Computed values

When CrAsS [Pmn2$_{1}$] is calculated with r²SCAN+rVV10, the volumetric mass density is 4.97 g/cm3, the energy relative to competing phases is 81 meV per atom and the E$_{coh}$ is 3.90 eV per atom.